DFT results

Q: What does r2SCANh give for Si at the Al position (SiAl) in trigonal indium gallium aluminum arsenide (InGaAlAs3) (space group P3m1) (25% Si) (remark: doubtful)?
A: The calculated widest gap near the Fermi level is 0.694 eV, the net spin moment of the cell is 0.000 μB and the largest spin moment on one atom is 0.000 μB.

Q: What does r²SCAN give for a (10-11) slab of rhombohedral nickel subsulphide (Ni3S2) (space group R32) (4.1 Å film)?
A: The density of states within about 0.2 eV of the Fermi level is 0.690 states/eV per atom.